Simulation summary

Crystal, Space group, System, Method, Remark, ΔHf [eV/atom]
Pb₃CdSSe₃, "P4mm, No. 99", -, PBEsol, -, -0.49
NbMoSiC₃, "P3m1, No. 156", -, PET-OMat-S (machine-learned potential), -, 0.24
SnPtS4, P-4m2, -, PET-OMat-S (machine-learned potential), -, -0.40
BaSr2RhO5, Immm, -, PBEsol, -, -2.27
Ca₂Ta₃O₈, "C2/m, No. 12", -, HSE06, doubtful: it includes the strain energy of another functional's geometry, -2.87
V₂Ta₅, "I4/mmm, No. 139", -, MACE-MPA-0 (machine-learned potential), -, 0.04
CaLi₄As₂, "R3̄m, No. 166", -, SevenNet-0 (machine-learned potential), -, -0.85
MgLa₂CoCu, "P4/mmm, No. 123", -, HSE06, doubtful: it includes the strain energy of another functional's geometry, 0.09
Pt6TeSe7, Cm, -, r2SCAN+rVV10, -, -0.38
Ca₃SnSe₄, "P4/mmm, No. 123", -, PBEsol, -, -1.63
Au₅NiSb, "P4/mmm, No. 123", -, HSE06, -, 0.13
W₂MoSiC₄, "P3m1, No. 156", "P3m1 configuration, 30% heteroatomic pairs", optB88-vdW, doubtful: it includes the strain energy of another functional's geometry, 0.29